Simulation summary

r²SCAN run on Zn2SiGeAs4 (I-4), neutral Zn vacancy (V(Zn)) (site 1 of 2), 40-atom simulation cell finished: avg. 1NN radial relaxation around the defect (+ outward, − inward) = -0.219 angstrom, maximum change in position of a host atom = 0.231 angstrom
PBEsol run on Hf3Zr2N5 (Immm), neutral Hf vacancy (V(Hf)) (site 1 of 2), 30-atom simulation cell finished: avg. 1NN radial relaxation around the defect (+ outward, − inward) = 0.093 angstrom, maximum change in position of a host atom = 0.102 angstrom